PbSnSeTe (R-3m), S substituting for Te (next to 6 Sn), 1 in 8 by HSE06 (remark: doubtful: the cells may differ in a second way, such as a distortion that only some of them made, so their differences needn't come from the stated change) => calculated widest gap near the Fermi level 0.530 eV, calculated gap between filled and empty levels 0.530 eV
H1 N1 Sr1 (Pnma) by r2SCAN => volume 13.9 Å³/atom
delta-Pd₂Al₃, Cu dopant on a Pd site, 1 in 18 by rVV10 => density of states within about 0.4 eV of the Fermi level 0.238 states/eV per atom
As3 Ga7 P3 Sb1 (R3m), Al dopant on a Ga site (site 5 of 7), 1 in 21 by HSE06 => calculated widest gap near the Fermi level 0.618 eV, calculated gap between filled and empty levels 0.618 eV
Sr2CeO4 (Pbam) by DD-r²SCANH => calculated widest gap near the Fermi level 5.191 eV, calculated gap between filled and empty levels 5.191 eV
Ru3 Ta1 (Pm3̄m) by PBEsol+DMFT => largest lasting moment of a d shell in the paramagnet 0.160 μB, largest instantaneous moment of a d shell 1.549 μB, mass enhancement of the quasiparticles 1.200
Ag6Cu (Immm) by r2SCAN => density of states within about 0.4 eV of the Fermi level 0.253 states/eV per atom
Au2 Ga2 Sn1 Sr1, (112̄0) surface slab, about 9 Å thick, with Cd for the outermost Au by r2SCAN => calculated band gap 0.00 eV
Cu3 O1 Ti3 (Fd3̄m), Ag dopant on a Ti site, 1 in 12 by SevenNet-l3i5 (machine-learned potential) => substitution energy 1.40 eV
TlCdSbBr6 (P312), (11-20) surface, 7.1 Å film by r²SCAN+rVV10 => surface energy 0.16 J/m2
As2 Ga1 Li1 O7 (C2), neutral native Ga interstitial, 33-atom cell, from the pure elements by r2SCAN => defect formation energy 2.13 eV
WMn2Ga (Fm-3m) by rVV10 => density of states within about 0.4 eV of the Fermi level 0.845 states/eV per atom, spin polarisation near the Fermi level -49.12 %, largest spin moment on one atom 0.569 μB
Ag1 Fe2 Pd6, (001) surface slab, about 8 Å thick (on the ordered crystal's own axes) by HSE12s => net moment 0.91 μB/atom
W2Co3Ni3 (R32) by r2SCAN => energy of formation 0.11 eV/atom
TiCo4Pt (F-43m) by r2SCAN (remark: doubtful) => lattice constant a 6.665 Å
Cr1 I1 Se1 (P2₁/m), two-dimensional crystal, 2 layers by rVV10 (remark: doubtful) => mean electron mass 0.48 m_e